According to r²SCAN, orthorhombic MgCaSr$_2$Si$_2$ (Pccm, No. 49) has a formation enthalpy of -0.46 eV per atom.
At the r²SCAN level, tetragonal Ga$_4$CsAs$_3$Se$_2$ (P-4m2, No. 115) shows a formation enthalpy of -0.70 eV per atom.
According to GGA-PBE, cubic SbAsO$_3$ (P2$_1$3, No. 198) has a formation enthalpy of -1.21 eV per atom.
At the r²SCAN level, orthorhombic PtNiTa (Pmma, No. 51) shows a formation enthalpy of -0.57 eV per atom.
At the r²SCAN level, tetragonal Co$_4$UB$_4$ (P4$_2$/nmc, No. 137) (NM calculation) shows a formation enthalpy of -0.30 eV per atom.
Experimentally, BeF2 (phase not stated) has a formation enthalpy of -242.3 kcal/mol. At the GGA-PBE level, tetragonal beryllium fluoride (I-4m2, No. 119) shows a formation enthalpy of -3.24 eV per atom.
According to r²SCAN+U, orthorhombic Mn$_2$KF$_7$ (Cmce, No. 64) has a formation enthalpy of -2.79 eV per atom.
At the r²SCAN level, tetragonal Th$_3$Cr$_2$P$_2$O$_4$ (I4/mmm, No. 139) shows a formation enthalpy of -2.74 eV per atom.
According to r²SCAN, Sr2ScVO6 (Fm-3m) has a formation enthalpy of -3.24 eV per atom.
According to GGA-PBE, tetragonal WVGaO$_6$ (P4$_2$nm, No. 102) has a formation enthalpy of -2.06 eV per atom.
According to r²SCAN, orthorhombic Pa$_2$CrBaN$_5$ (Immm, No. 71) has a formation enthalpy of -1.58 eV per atom.
At the r²SCAN level, hexagonal perovskite rubidium magnesium hydride (P6$_3$/mmc, No. 194) shows a formation enthalpy of -0.34 eV per atom.